Computed values

Within optB88-vdW//rev-vdW-DF2, the elementary step HCHO* → CH2* + O* on PF3-covered Ir(111) with 2.9 preadsorbed PF3 per nm² (slab cell with a surface area of 1.03 nm²) (remark: the same calculation in rev-vdW-DF2 missed its lab check on clean surfaces' barriers) is found to have an activation energy from the adsorbed reactant of 1.00 eV and a ΔETS relative to the clean surface (gas-phase reference for both) of 0.01 eV.
Within transition-state theory with Eckart tunneling on r²SCAN-D4//ωB97X-D3(BJ), RhCl(PF3)2 + SiHCl3 → Rh(SiCl3)(PF3)2 + HCl (silylation, gas phase) (remark: not checked against measurements; overstated, as the saddle lies below the reactants) is found to have a log10 of the bimolecular rate constant in cm³/(molecule·s) at 100 °C (high-pressure limit) of -12.9, a log10 of the bimolecular rate constant in cm³/(molecule·s) at 200 °C (high-pressure limit) of -13.3, a log10 of the bimolecular rate constant in cm³/(molecule·s) at 300 °C (high-pressure limit) of -13.6 and a log10 of the bimolecular rate constant in cm³/(molecule·s) at 400 °C (high-pressure limit) of -13.8.